Computed values

Sn₀.₅Y₀.₅MgCu₄ [No. 216], random solid solution by r²SCAN => average volume per atom 14.9 Å³/atom